Calculated properties

crystal  symmetry  method  remark  enthalpy of mixing ΔH$_{mix}$ from the F-43m end members InSb and InBi [meV atom⁻¹]
In2BiSb  P-4m2  WC  doubtful: it includes the strain energy of another functional's geometry  4.954